Computed values

Task: estimate the r²SCAN+rVV10 result for RbCa2NpBr8 [P2/m].
Answer: electron density of states mass 16 m_e, effective density of conduction states at 300 K 1.6e+21 per cm³, distance to the next conduction band of its spin 0.11 eV, hole mass 18 m_e, hole density of states mass 6.4 m_e and effective density of valence states at 300 K 4e+20 per cm³

Task: estimate the r²SCAN+rVV10 result for Ba2SeS [Pmmn].
Answer: electron density of states mass 1.0 m_e, effective density of conduction states at 300 K 2.5e+19 per cm³, distance to the next conduction band 0.00 eV, hole mass 0.86 m_e, hole density of states mass 2.2 m_e and effective density of valence states at 300 K 8.1e+19 per cm³